Simulation summary

With r2SCAN+U+rVV10, we obtain for NbMoCl6 (space group P1) a calculated smallest direct band-gap energy Eg,dir of 0.68 eV.